DFT results

With r2SCAN+rVV10//rev-vdW-DF2, we obtain for the reaction Cu(dmap)* + H* → Cu* + Hdmap* on Al-terminated θ-CuAl2(001) (Hdmap: 1-dimethylamino-2-propanol, dmap: 1-dimethylamino-2-propoxide) (remark: the same calculation in rev-vdW-DF2 missed its lab check; the saddle is only one stage's, and another may be higher; DFT didn't follow the whole path) an E_act vs. separately adsorbed reactants of 1.87 eV. Calculations on the aqueous oxidation of the Si-As bond of SiH2(OH)-AsH2 (a cluster model of arsenic-doped silicon) by H2O2 (3 further explicit waters, etchant at 1 mol/L, multistep oxidation) with DLPNO-CCSD(T)/CBS//B3LYP-D4 plus ωB97M-V/SMD solvation (remark: this method missed its lab check; the change with temperature is unreliable) yield a log₁₀(k_TST/s⁻¹) per bond (80 °C, [etchant] = 1 M) of -4.2. Calculations on an interstitial O2 molecule in amorphous Ga-Zn oxide (Ga:Zn = 1:5) with DFT-r2SCAN (remark: a learned potential made the glass; not checked against measurements, and a related check on crystals missed) yield a standard deviation over sites beside voids of the effective correlation energy U of 0.25 eV. Calculations on a C atom (bonded to H and 2 N) of intact adsorbed imidazole on silicon (100) surface in the 2×1 reconstruction with one chlorine atom bonded to each dimer atom (coverage 0.85 per nm²) with PBEsol ΔSCF on r2SCAN+rVV10 geometries (remark: a bond of the surface opens; less sure, as electrons probably drifted into a level that the hole pulls down) yield a BE(C 1s) relative to E_vac of the surface prior to adsorption (single-line experimental calibration) of 292.60 eV. With DFT (LDA), we obtain for yttrium-doped wurtzite Al0.75Sc0.25N (16.7% of cation sites) ((0001) film at -2% biaxial strain, one quasi-random Al28Sc12Y8N48 cell, single domain) (remark: not checked against measurements) a piezoelectric tensor element e33 of 2.25 C/m², a piezoelectric tensor element e31 of -0.82 C/m², a piezoelectric tensor element e15 of -0.49 C/m² and a thin-film piezoelectric stress constant e31,f (clamped) of -2.28 C/m². Calculations on the gas-phase reaction Sn(NHtBu)4 → Sn(NH2)(NHtBu)3 + Me2C=CH2 with ωB97M(2)//PBE0-D3(BJ) (remark: not checked against measurements) yield a reaction enthalpy at 298 K of 66.7 kJ/mol. Calculations on O incorporated on the P sublattice in zincblende gallium monophosphide (space group F-43m, #216) (charge -1, no free-carrier scattering) with r2SCAN + T-matrix and Boltzmann transport (remark: this method missed its lab check on dopants that give free carriers; the defect's scattering is probably a little low) yield a lattice heat conductivity for 1 × 10¹⁷ defects per cubic centimetre at room temperature of 103 W/m·K, a κ_lat(300 K) at a defect concentration of 1×10¹⁸ cm⁻³ of 99.4 W/m·K, a phononic thermal conductivity at room temperature with 1 × 10¹⁹ defects per cubic centimetre of 77.4 W/m·K, a κL at room temperature with 1 × 10²⁰ defects/cm³ of 39.9 W/m·K and a phonon thermal conductivity at room temperature and a defect density of 1 × 10²¹ cm⁻³ of 15.8 W/m·K. With r2SCAN+rVV10, we obtain for the reaction AlEt3 → C6H14Al* + H* (by C-H scission; AlEt3 = triethylaluminium) at a full inhibitor layer of butanethiol (bound by BuSH → C4H9S* + ½ H2; 5.9 per nm²), less one molecule per cell, on bare molybdenum(110) (1.54 nm² cell) (remark: not checked against measurements; an unconfirmed saddle; the inhibitors move aside, over an unknown barrier; the top may be a constrained point on the way into the layer) a ΔETS (vs. separated reactants) of 1.12 eV, a barrier height measured from the adsorbed state of 1.64 eV and a change in transition-state energy on inhibition, inhibited minus uninhibited, most favourable site on each surface of 3.29 eV. Calculations on an O-O dimer formed by self-trapped holes (peroxide, defect charge +2) in an amorphous oxide with cation ratio In:Ga:Zn = 3:1:2 (on atoms within a few Å of an O site at the top of the valence band, originally bonded to Zn at 1.93 Å, Zn at 1.95 Å, Zn at 2.12 Å, In at 2.22 Å, Fermi level at the conduction band minimum, against the perfect film) with DFT-HSE06 (remark: a learned potential made the glass; not checked against measurements, and a related check on crystals missed; one site in one model) yield a defect formation energy, q = +2 of 2.71 eV. Calculations on the reaction 7/2 [Al(N(CH3)2)3]2(g) + TiF4(g) → Al3Ti(s) + 4 Al(N(CH3)2)2F(g) + 13 CH3NCH2(g) + 13/2 H2(g) with ωB97M(2) with measured sublimation enthalpies and rev-vdW-DF2's formation energy of the solid (remark: the same calculation in ωB97M-V missed its lab check) yield a ΔH(298 K) of reaction of 23.46 eV. With harmonic transition-state theory on r2SCAN+rVV10//rev-vdW-DF2, we obtain for the H-transfer step from adsorbed CH2C(CH)OH to the Ni(111) surface, CH2C(CH)OH* → CH2C(CH)O* + H* (remark: the same calculation in rev-vdW-DF2 missed its lab check on barriers) a decadic logarithm of the forward rate coefficient in s⁻¹ at 200 °C of 4.5, a decadic logarithm of the forward rate coefficient in s⁻¹ at 300 °C of 6.0, a decadic logarithm of the forward rate coefficient in s⁻¹ at 400 °C of 7.1 and a 300 °C reverse rate constant per site at unit coverages, log10(k/s⁻¹) of 5.3. With rev-vdW-DF2, we obtain for the surface reaction CH3CH(CH)CH3* → CH3CH(C)CH3* + H* on the Al-terminated γ-TiAl(110) surface (remark: not checked against measurements) a reaction energy with each species adsorbed separately of -0.43 eV. Calculations on a freestanding nanowire (growth direction [110], diameter 0.95 nm) of Al3Sc (scandium trialuminide) (space group Pm-3m, #221) (24 atoms per repeat, as Al18Sc6) with DFT-r2SCAN (remark: this method missed its lab check on elements' work functions) yield a work function Φ of 3.85 eV. With optB88-vdW//rev-vdW-DF2, we obtain for the reaction Al(N(CH3)2)Br* → AlBr* + N(CH3)2* on Al-terminated Al3Ta(110) (remark: the same calculation in rev-vdW-DF2 missed its lab check) an activation energy from the adsorbed reactant of 1.14 eV. With r2SCAN on r2SCAN+rVV10 geometries, we obtain for Y_Hf at the 180° domain wall on (010) in polar orthorhombic HfO2 (space group Pca2_1) (with the tetragonal pattern reversed and the polar layers in register, which is locally Pbca, charge -1, defect at (0, 0, 0) of the non-polar parent's cell, one defect per 53 Å² of wall, wall moving with oxygen crossing the cation plane) (remark: not checked against measurements) a domain-wall motion barrier without the defect, for the same wall area of 0.856 eV. With HSE06 on r2SCAN geometries, we obtain for an O atom (bonded to 2 In and 2 Zn; 3.56 Å from the defect) at an O vacancy holding two H (charge +2; as one H on metal and a hydroxyl; the missing O was bonded to 3 In and 1 Zn; nearest metals In at 1.9 Å, In at 2.3 Å, Zn at 2.6 Å, In at 2.8 Å and In at 3.4 Å) in amorphous In-Ga-Zn-O (In:Ga:Zn = 10:1:1) (remark: such values missed their lab check; a learned potential made the glass) a ¹⁷O quadrupole coupling C_Q (eQV_zz/h) of 2.24 MHz. Calculations on Cd at the fcc Al Σ5 (210)[001] symmetric tilt GB (one solute atom per 0.89 nm²) with DFT-r2SCAN (remark: not checked against measurements) yield an energy change on moving the solute from a substitutional site in bulk Al to its most stable site on either fracture surface of -0.87 eV. Calculations on a Ta atom (bonded to 4 N) of gaseous (tert-butylimido)tris(diethylamido)tantalum (Ta(NtBu)(NEt2)3) (isolated molecule) with r2SCAN ΔSCF on r2SCAN+rVV10 geometries (remark: its lab check passed, but lacked some of these elements; its calibration, in a metal, may not carry over; less sure for a transition metal in a compound) yield a Ta 4f7/2 XPS binding energy on the vacuum scale with single-line experimental calibration of 28.84 eV. Calculations on the band of the rock of CH2 bonded to C and N (mixed with the rock of CH3 bonded to C; rock of CH3 bonded to N; the higher in wavenumber of 2 such; 2 modes per cell) at the reacting site after the step O-H* + Hf(NEtMe)4 → O-Hf(NEtMe)3* + HNEtMe on (OH + H)/Ge(100)-(2×1) with one pair on every dimer and all pairs oriented alike along the row (1.3 nm² cell) with rev-vdW-DF2 (remark: not checked against measurements; the product may have lower forms) yield an integrated IR absorption intensity per cell, polarised along the surface normal of 10 km/mol. Calculations on an F atom (bonded to Al of the surface; one of 2 alike) of reacted NF3 (split into NO (with O from the slab, with no bond to the surface) and 3 × F (on Al)) on amorphous Al2O3 with a surface fluorine density of 7.2 nm⁻² (coverage 0.90 per nm²) with r2SCAN on r2SCAN+rVV10 geometries (remark: one small patch, and a learned potential made the glass; the surface is metastable, as it has a lower form; other products may be lower; less sure, as electrons probably drifted into a level that the hole pulls down) yield a QTAIM charge of F in the presence of the core hole, including the hole's charge of -0.01 e and a Bader electrons gained by the adsorbate upon core-hole creation (overestimates the charge transfer) of 0.21. With PBE0-D3(BJ)//ωB97X-D3(BJ), we obtain for the MoOCl⁺ + NH2⁻ channel in the electron-impact ion-pair dissociation of gas-phase MoOCl(NH2) (remark: not checked against measurements; a ground state's spin is unsure) a minimum energy thermochemically required for the reaction at 0 K of 11.43 eV. With DFT-PBEsol, we obtain for TiO2 in the rutile structure with Al on 2 of the Ti sites and 1 O site left vacant in 16 formula units (lowest arrangement found, (001) film at -2% biaxial strain, space group Cm, the ideal rutile cell's axes a ≤ b) (remark: the same calculation in r2SCAN+rVV10 missed its lab check; the rutile cell can't hold a distortion that may lower it; functionals disagree on whether it's polar; the cell is polar, so this may be a frozen ferroelectric's response; r2SCAN+rVV10 missed a lab check of how strain shifts anatase's soft mode; undoped rutile TiO2 comes out much too soft) a soft-mode frequency along the a axis of 81 cm⁻¹, an ω_soft (E ∥ b) of 81 cm⁻¹, a polar soft-mode frequency ωSM along c of 25 cm⁻¹, a fractional soft-mode contribution to ε_ion along a of 0.35, a fraction of the b-axis ionic permittivity due to the soft mode of 0.35 and a soft-mode fraction of the ionic dielectric tensor component ε_ion,cc of 0.94. Calculations on Sr incorporated on the Ga sublattice in zincblende gallium monoarsenide with DFT-r2SCAN yield a net atomic charge of Sr from Bader analysis, defect charge state -1 of 1.38 e. With ωB97M-V//ωB97X-D3(BJ), we obtain for dissociative electron attachment to gas-phase SnCl4(PH3) producing SnCl4⁻ and PH3 (remark: not checked against measurements) a minimum energy thermochemically required for the reaction at 0 K of -2.38 eV.